First-principles data

Q: What does DFT (r2SCAN) give for the (11-20) surface of Ba2PtPdGa6 (R-3m) (13.1 Å film)?
A: The calculated bandgap is 0.0 eV.

Q: What does r²SCAN+rVV10+SOC give for the (110) surface of IrPtGe4 (I41/amd) (4.2 Å film) (remark: doubtful: it includes the strain energy of another functional's geometry)?
A: The specific surface energy is 1.2 J m-2.

Q: What does SCAN+rVV10 give for the Be_In defect in delafossite InCuO2 (sublattice concentration 1/7)?
A: The net μ_spin per cell is 1 Bohr magnetons and the largest single-site spin moment (m_max) is 0.197 Bohr magnetons.

Q: What does DFT (r2SCAN) give for Co substituting for Fe in fcc Fe (Fm-3m) (3.7% Co)?
A: The near-Fermi-level density of states (DOS, window half-width ≈ 0.4 eV) is 0.884 states/eV per atom, the spin polarization P close to the Fermi level is -67.40 %, the net μ_spin per cell is 75.4 Bohr magnetons and the largest single-site spin moment (m_max) is 2.932 Bohr magnetons.

Task: estimate the DFT (r2SCAN) result for the neutral In_Ag defect (5-fold site) in intermetallic La2Ag3Zn4In (No. 115) (relative to the pure elements, supercell of 30 atoms).
Answer: formation energy E_f -0.5 eV

Task: estimate the DFT (r2SCAN) result for a slab model of the (110) surface of intermetallic HfZr2Ag (~9 Å thick, outermost Zr replaced by Ti).
Answer: magnetization M 0.4 Bohr magnetons per atom

Task: estimate the DFT (PBEsol) result for intermetallic Pd2CuAl (No. 139).
Answer: near-Fermi-level density of states (DOS, window half-width ≈ 0.2 eV) 0.236 states/eV per atom, average band velocity magnitude at EF 9.981 10⁵ m/s, arithmetic mean of the Voigt and Reuss shear moduli 63.28 GPa, Hill-averaged Young's modulus 170.2 GPa, elastic constant C11 254.1 GPa and elastic constant C12 131.5 GPa

Task: estimate the DFT-LDA result for Cl substituting for Si (site 1 of 2) in FeSi2 (Cmce) (1 in 16) (remark: doubtful: the moment doesn't fit the electron count, so bands are partly filled on this k-mesh).
Answer: net μ_spin per cell 0.885 Bohr magnetons and largest single-site spin moment (m_max) 0.333 Bohr magnetons

Task: estimate the DFT (PBEsol) result for the As_Co defect (12-fold site) in intermetallic Co2Al5 (No. 194) (sublattice concentration 1/8).
Answer: ΔE_sub 3.0 eV

Task: estimate the hybrid DFT (HSE06) result for Li3AcP2 (P-3m1).
Answer: mean atomic volume 19 Å³/atom

Q: What does DFT (PBEsol) give for TiRu4Ge3 (I4/mmm)?
A: The near-Fermi-level density of states (DOS, window half-width ≈ 0.2 eV) is 0.138 states/eV per atom, the arithmetic mean of the Voigt and Reuss shear moduli is 82.71 GPa, the Hill-averaged Young's modulus is 222.8 GPa, the elastic constant C11 is 367.1 GPa, the elastic constant C12 is 206.7 GPa and the elastic constant C13 is 153.8 GPa.

Q: What does DFT (r2SCAN) give for the neutral Se_Te defect in ordered ScTe0.5Se0.5 (No. 187) (supercell size: 48 atoms)?
A: The average outward breathing displacement of the defect's nearest neighbours is -0.129 Å and the maximum host-atom displacement Δr_max is 0.132 Å.

Task: estimate the WC result for a Re-on-Sn substitution in rhombohedral Au5Sn (No. 155) (1-in-4 replacement).
Answer: near-Fermi-level density of states (DOS, window half-width ≈ 0.4 eV) 0.444 states/eV per atom

Task: estimate the hybrid DFT (HSE06) result for the Ni_Au defect in NaAuO2 (sodium gold oxide) (No. 63) (sublattice concentration 1/8).
Answer: calculated energy gap between occupied and unoccupied states 2.211 eV, net μ_spin per cell 1 Bohr magnetons and largest single-site spin moment (m_max) 0.831 Bohr magnetons

Task: estimate the DFT (r2SCAN) result for the P_O defect (next to 1 Hf and 2 Nb) in HfNb2VO8 (hafnium niobium vanadium oxide) (No. 65) (sublattice concentration 1/16).
Answer: lattice constant a 6.610 Å, lattice constant b 7.244 Å, c 6.245 Å, average distance from the dopant site to its 3 nearest neighbors 2.386 Å and change in average atomic volume 7.322 %

Task: estimate the HISS result for a (1 0 0) slab of MgCoGe (magnesium cobalt germanide) (No. 129) (film thickness 9.6 Å).
Answer: calculated bandgap 0.0 eV

Q: What does DFT (r2SCAN) give for Cl substituting for S (next to 3 W) in a sheet of TaW2SnS8 (1 in 32)?
A: The near-Fermi-level density of states (DOS, window half-width ≈ 0.4 eV) is 0.263 states/eV per atom.

Task: estimate the hybrid DFT (HSE06) result for the (110) surface of CaZrIr2 (P4/mmm) (4.5 Å film).
Answer: near-Fermi-level density of states (DOS, window half-width ≈ 0.2 eV) 0.355 states/eV per atom

Task: estimate the DFT (r2SCAN) result for the neutral V_Nb defect in intermetallic NbRu3Al2 (No. 123) (supercell size: 24 atoms) (remark: doubtful).
Answer: near-Fermi-level density of states (DOS, window half-width ≈ 0.4 eV) 0.688 states/eV per atom

Task: estimate the DFT (r2SCAN) result for a slab model of the (001) surface of Pb2O3 (lead oxide) (~9 Å thick, outermost Pb replaced by Ge).
Answer: CBM depth below vacuum 5.5 eV

Task: estimate the r²SCAN+D4 result for the In_Mg defect (site 1 of 3) in MgTe (magnesium telluride) (No. 160) (sublattice concentration 1/21).
Answer: calculated largest spacing between adjacent energy levels near the Fermi level 1.791 eV and calculated energy gap between occupied and unoccupied states 0.194 eV
Experimentally, undoped MgTe (phase not stated) has a band gap of 3.6 eV.

Task: estimate the hybrid DFT (HSE06) result for the neutral Al_Ga defect in In2GaAlN4 (indium gallium aluminum nitride) (No. 111) (supercell size: 32 atoms).
Answer: calculated largest spacing between adjacent energy levels near the Fermi level 1.970 eV and calculated energy gap between occupied and unoccupied states 1.970 eV

Q: What does DFT (r2SCAN) give for the Ti_Zr defect in intermetallic Zr2Ni2Au (No. 127) (sublattice concentration 1/12)?
A: The lattice constant a is 6.988 Å, the c is 3.289 Å, the average distance from the dopant site to its 6 nearest neighbors is 2.554 Å and the change in average atomic volume is -1.124 %.

Q: What does DFT (PBEsol) give for Ga2InAlAg4S8 (No. 12)?
A: The harmonic mean of the directional hole effective masses is 0.741 m_e and the enthalpy of mixing ΔH_mix from the P-3m1 end members Ag2InGaS4 and Ag2AlGaS4 is 0.943 meV atom⁻¹.

Task: estimate the HSE12s result for an intermetallic AuCu2Sn3(10-10) slab (No. 164) (film thickness 7.3 Å).
Answer: near-Fermi-level density of states (DOS, window half-width ≈ 0.2 eV) 0.451 states/eV per atom

Q: What does PET-MAD-S 1.6+D3(BJ) (machine-learned potential) give for an ordered Mg0.5Hg0.5Se(1 0 0) slab (No. 33) (film thickness 11.1 Å)?
A: The specific surface energy is 0.4 J m-2.

Task: estimate the DFT (PBEsol) result for Tc2P3 (C2/m).
Answer: formation energy from the elements -0.6 eV per atom

Q: What does DFT (PBEsol) give for the Nb_Sc defect in intermetallic ScTiCo2 (No. 123) (sublattice concentration 1/8)?
A: The near-Fermi-level density of states (DOS, window half-width ≈ 0.4 eV) is 0.892 states/eV per atom, the spin polarization P close to the Fermi level is 7.97 %, the net μ_spin per cell is 7.514 Bohr magnetons and the largest single-site spin moment (m_max) is 0.625 Bohr magnetons.

Task: estimate the OFR2 result for Bi3S4 (bismuth sulfide) (No. 166).
Answer: calculated bandgap 0.0 eV

Q: What does hybrid DFT (HSE06) give for a neutral Ba vacancy in BaAgI3 (C2/m) (30-atom cell) (remark: doubtful: the moment doesn't fit the electron count, so bands are partly filled on this k-mesh)?
A: The calculated largest spacing between adjacent energy levels near the Fermi level is 2.980 eV, the calculated energy gap between occupied and unoccupied states is 0.000 eV, the net μ_spin per cell is 0.973 Bohr magnetons and the largest single-site spin moment (m_max) is 0.287 Bohr magnetons.

Q: What does DFT (r2SCAN) give for the (110) surface of La3Au2As4 (C2/m) (7.9 Å film)?
A: The near-Fermi-level density of states (DOS, window half-width ≈ 0.2 eV) is 0.365 states/eV per atom.

Task: estimate the LAK result for a (1 1 0) slab of Na2AgCl3 (sodium silver chloride) (No. 139) (film thickness 11.1 Å).
Answer: IP 5.7 eV